DFT results

1. CuPt-ordered GaAlAs2 (R3m): PBEsol formation energy per atom -0.37 eV/atom
2. GaPt6Nb (P4/mmm, tetragonal): LDA (remark: doubtful: it includes the strain energy of another functional's geometry) formation energy per atom -0.59 eV/atom
3. CGe3Si (Imm2): LDA formation energy per atom 0.46 eV/atom
4. InCd2KSe4 (I-42m, tetragonal): r2SCAN formation energy per atom -0.85 eV/atom
5. SnNi2 (P4/nmm, tetragonal): LDA formation energy per atom -0.21 eV/atom
6. SnCdCu2SeTe3 (Cm, monoclinic): MACE-MPA-0 (machine-learned potential) formation energy per atom -0.28 eV/atom
7. In3RhZr3Ge2 (P-62m, hexagonal): r2SCAN formation energy per atom -0.51 eV/atom
8. BaAs2B2O7 (R32, rhombohedral): r2SCAN formation energy per atom -2.28 eV/atom
9. Mo3Hf (P4/mmm, tetragonal): PET-OMAD-S (machine-learned potential) formation energy per atom -0.01 eV/atom
10. VScO4 (Cmcm, orthorhombic): PBEsol formation energy per atom -2.95 eV/atom
11. InAlK2Te4 (I-42m, tetragonal): SevenNet-0 (machine-learned potential) formation energy per atom -0.78 eV/atom
12. ZrMo3S6Te2 (P3m1): rVV10 formation energy per atom -0.84 eV/atom
13. Ti2WCu (Fm-3m): PBEsol formation energy per atom -0.04 eV/atom
14. Al4Pd3Ir (P4/mmm, tetragonal): PBEsol formation energy per atom -0.90 eV/atom
15. InSc2N3 (Pmmm, orthorhombic): r2SCAN formation energy per atom -1.40 eV/atom
16. Mo2WSi6 (C222, orthorhombic): mBEEF formation energy per atom -0.31 eV/atom
17. MoTa2AsP2 (Amm2, orthorhombic): mBEEF (remark: doubtful: it includes the strain energy of another functional's geometry) formation energy per atom -0.65 eV/atom
18. HgCd2Be2S5 (R3m, rhombohedral): PBEsol formation energy per atom -0.60 eV/atom
19. In3Zn3La3Eu2Ca (Imm2, orthorhombic): PET-OMat-S (machine-learned potential) formation energy per atom -0.40 eV/atom
20. Hf2NbSe6 (R-3): r2SCAN (remark: doubtful: it includes the strain energy of another functional's geometry) formation energy per atom -1.31 eV/atom
21. Mo3S2SeTe3 (Cm): r2SCAN+rVV10 (remark: doubtful: it includes the strain energy of another functional's geometry) formation energy per atom -0.60 eV/atom
22. Zr3N2 (R3m, rhombohedral): HSE06 (remark: doubtful: it includes the strain energy of another functional's geometry) formation energy per atom -1.45 eV/atom
23. GaIn3ScN5 (R3m, rhombohedral): r2SCAN formation energy per atom -0.50 eV/atom
24. BiZn3Ca3Sb2H3 (R3, rhombohedral): MS0 formation energy per atom -0.54 eV/atom